First-principles data

| formula | space group | functional | remark | result |
|---|---|---|---|---|
| TiPd2 | Immm | LAK | - | computed energy gap 0.0 eV |
| NaAlS2 | C2/c | GGA-PBEsol | - | incompressibility 24 GPa |
| Cd2OSe | I-42d | GGA-PBEsol | - | V/N 21 Å³ per atom |
| ScTaN2O | Pmc21 | GGA-PBEsol | - | V/N 12 Å³ per atom |
| LiTlS | P3m1 | HSE06 hybrid DFT | doubtful | effective mass of electrons 0.47 mₑ |
| Ti2ZrC3 | Immm | r2SCAN+SOC | - | near-Fermi-level density of states (DOS, window half-width ≈ 0.2 eV) 0.134 states/eV per atom |
| AlPSe3 | C2/m | MACE-MPA-0+D3(BJ) (machine-learned potential) | - | lowest ω_opt(Γ) (< 0 if imaginary) 37.80 cm⁻¹ |
| TaWSiC3 | P3m1 | r2SCAN meta-GGA | - | V/N 12 Å³ per atom |
| AlB2-type hafnium diboride | P6/mmm | rev-vdW-DF2 | without LO-TO splitting | maximum zone-center phonon frequency (no LO-TO splitting) 806 cm⁻¹ |
| Ti2In | P63/mmc | AM05 | - | near-Fermi-level density of states (DOS, window half-width ≈ 0.2 eV) 1.343 states/eV per atom |
| NaSbSe2 | R-3m | HSE06 hybrid DFT | without LO-TO splitting | maximum zone-center phonon frequency (no LO-TO splitting) 196 cm⁻¹ |
| YZn3InO6 | R3m | r2SCAN meta-GGA | - | mass per unit volume 5.643 g cm⁻³; average nearest-neighbor distance ⟨d_NN⟩ 2.012 Å; lattice constant a 3.470 Å; c 41.98 Å; ⟨d⟩ from the Y site to its 5 NNs 2.130 Å |
| Au4Mg3In5 | P-43m | r2SCAN meta-GGA | - | lowest ω_opt(Γ) (< 0 if imaginary) 64.13 cm⁻¹ |
| GePbCSn | P-4m2 | r2SCAN+rVV10 | - | V/N 23 Å³ per atom |
| CuAlF6 | R-3 | PBEsol+D3(BJ) | doubtful | effective mass of electrons 5.18 mₑ |
| CdAgZn | P-6m2 | WC | - | V/N 17 Å³ per atom |